First-principles data

1. breakdown of SiH$_2$(CH$_3$)$_2$ already adsorbed on ruthenium (0001) into SiH$_2$CH$_3$* and CH$_3$*: harmonic transition-state theory on r2SCAN+rVV10//rev-vdW-DF2 (remark: the same calculation in rev-vdW-DF2 missed its lab check on barriers; a bond is so stretched that an adsorbate may be little more than its pieces; it probably has a faster way to split; only an estimate, as no saddle converged; a reactant or product has no intact minimum) log10 of the reverse rate constant in s⁻¹ at 300 °C, per site at unit coverages 3.9
2. amorphous Al2O3 with 7.2 OH per nm², reaction [C2H3O2]* + WF6 → F* + [C2H3O2]WF5* at a full inhibitor layer of acetic acid (bound by AcOH + OH* → C2H3O2* + H2O; 5.4 per nm²), 1.11 nm² cell: r2SCAN+rVV10 (remark: an unconfirmed saddle; one patch of a glass that a learned potential made; other bonds change too; the reference layer relaxed to a lower form; the slab has a lower form) Bader atomic charge of the Al atom taking part in the reaction, at the transition state 2.60 e, Bader atomic charge of the O atom taking part in the reaction, at the transition state -1.18 e, Bader atomic charge of the W atom taking part in the reaction, at the transition state 3.44 e, Bader atomic charge of the F atom taking part in the reaction, at the transition state -0.83 e
3. hydrogen–mercury neutral-atom pair in isolation, lowest electronic state obtained, classical binary collision, repulsive part of the potential only, energy in the centre-of-mass frame: scalar-relativistic LDA (remark: not checked against measurements) momentum transfer cross-section σ$_{mt}$ at a collision energy of 100 eV 1.23 Å², momentum transfer cross-section σ$_{mt}$ at a collision energy of 300 eV 0.613 Å², momentum transfer cross-section σ$_{mt}$ at a collision energy of 1000 eV 0.239 Å², momentum transfer cross-section σ$_{mt}$ at a collision energy of 3000 eV 0.0878 Å²
4. wz-ZnO with a cation-site Be concentration of 25%, (0001)-oriented film at +1% biaxial strain, single Zn$_{36}$Be$_{12}$O$_{48}$ special quasirandom structure: r2SCAN+rVV10 average Bader charge of Zn 1.29 e, average Bader charge of Be 1.76 e, average Bader charge of O -1.41 e
5. Rh(C$_2$H$_4$)(CO)$_2$ adsorbed on the Al/Rh-terminated RhAl(110) surface: rev-vdW-DF2 net charge of the adsorbed species by Bader analysis -0.96 e, adsorption-induced work function change at a coverage of one adsorbate per 1.01 nm² -0.06 eV, highest harmonic vibrational frequency of the adsorbate 3154 cm^-1
6. clean (100)-oriented TiN surface, C atom (bonded to H and 2 C, and to Ti of the surface; one of 2 alike) of intact adsorbed thiophene, coverage 0.86 × 10¹⁴ cm⁻²: RPBE ΔSCF on r2SCAN+rVV10 geometries (remark: its lab check passed, but had no case like this) C 1s core-level binding energy (CLBE, Fermi-level reference, aligned to one measured peak) 284.51 eV
7. arsenic–gold neutral-atom pair in isolation, ΔE = E$_{pair}$ − ΣE_atom, lowest electronic state identified: scalar-relativistic Hartree-Fock (remark: not checked against measurements) pair potential V(r) at r = 0.8 Å 552.8 eV, pair potential V(r) at r = 0.9 Å 343.9 eV, pair potential V(r) at r = 1 Å 216.6 eV, pair potential V(r) at r = 1.1 Å 135.7 eV, pair potential V(r) at r = 1.2 Å 85.13 eV, pair potential V(r) at r = 1.3 Å 53.66 eV
8. amorphous oxide of In and Zn in the atomic ratio 1:3, Zn atom (with a share of the trapped electrons; neighbours O at 1.96, 2.02 and 2.13 Å; nearest metal Zn at 2.54 Å; 1.44 Å from the defect) at an O vacancy (charge 0; the missing O was bonded to 1 In and 3 Zn; nearest metals Zn at 1.4 Å, Zn at 1.8 Å, In at 2.0 Å, Zn at 2.5 Å and Zn at 3.1 Å): r²SCAN (remark: a learned potential made the glass; the structure isn't a minimum in HSE06) number of s electrons gained within the atom's sphere on introducing the defect 0.04